Simulation summary

r2SCAN run on Al₆CoNi₂ (No. 162) (remark: doubtful: it includes the strain energy of another functional's geometry) finished: E_mix (ref. Al₂Ni and Al₂Co, both P3̄m1) = 18.67 meV/atom